We ran r²SCAN on Mg2YAs2 (P-3m1) and found that its density of states within about 0.2 eV of the Fermi level is 0.315 states/eV per atom, its shear modulus (Hill average) is 42.68 GPa, its Young's modulus (Hill average) is 106.6 GPa, its elastic constant C11 is 120.0 GPa, its elastic constant C12 is 48.66 GPa and its elastic constant C13 is 45.30 GPa.